Simulation summary

Compound, Space group, System, Theory, Result
Ca2SnBr6, "R-3m, rhombohedral", -, G0W0@r2SCAN (with r2SCAN's spin-orbit coupling added), calculated least direct gap by G0W0 with spin-orbit coupling 4.10 eV; calculated excess of the least direct gap over the band gap by G0W0 with spin-orbit coupling 0.23 eV
Rb2LiPO4, Cmc21, interstitial H, "derived from the study of a defect (r2SCAN, against HSE06's band edges), and from the study of self-trapping (r2SCAN, with the carrier's self-interaction removed)", cost of replacing a hole by a proton -0.31 eV
Cu8Cd4Sn3OsTe8Se8, "Imm2, orthorhombic", -, HSE06, calculated band gap 0.6 eV
Ag2CdSnSe2S2, "C2, monoclinic", Sn-site Ru (RuSn), "r2SCAN+rVV10, against HSE06's band edges", "defect's donor level, below the conduction-band bottom 0.43 eV; defect's deepest level, from the nearer band edge 0.43 eV; peak of the defect's emission 0.47 eV; defect's classical barrier to capture 0.46 eV"